compound  case  method  remark  thermochemical threshold energy at 0 K [eV]
gas-phase dissociative ionization e⁻ + Ir(CO)(CNMe) → Ir(CNMe)⁺ + CO + 2 e⁻  CNMe: methyl isocyanide  B2GP-PLYP-D3(BJ)//ωB97X-D3(BJ)  not checked against measurements  9.87
dissociative ionization of gas-phase SiF(OH) by electron impact to give Si(OH)⁺ + F + 2e⁻  -  B2GP-PLYP-D3(BJ)//ωB97X-D3(BJ)  not checked against measurements  13.06